According to GGA-PBEsol, the band of the antisymmetric C-H stretch of CH3 bonded to N (the lower in wavenumber of 2 such; 2 modes per cell) at the reacting site before the step O-H* + (O)2Hf(C5H5)(NMe2)* → (O)3Hf(C5H5)* + HNMe2 (earlier: HfCp(NMe2)3 binds at O-H and loses NMe2 as HNMe2, then the grafted group loses NMe2 as HNMe2 to another O-H) on OH-terminated amorphous SiO2 (4.1 OH nm⁻²) (slab model with a cell area of 1.5 nm²) (remark: not checked against measurements; one small patch, and a learned potential made the glass) has an integrated IR absorption intensity per cell, polarised along the surface normal of 23 km/mol.